DFT results

Ta2O5 [#12] by GW (G0W0 from r2SCAN) -> calculated energy band gap 4.21 eV [observed: Ta2O5 (phase not stated): band gap 3.9 eV]
Rh2AuZn9 [P4/mmm] by r2SCAN -> cell volume per atom 13.9 Å³/atom
V5Mo4Ni [#123] by r2SCAN -> lightness (L*) 81, a* (CIELAB colour) 2, b* value 2, C* 2
HfTaMnFe [#99] by r2SCAN -> maximum integrated spin magnetization within an atomic sphere 1.03 μB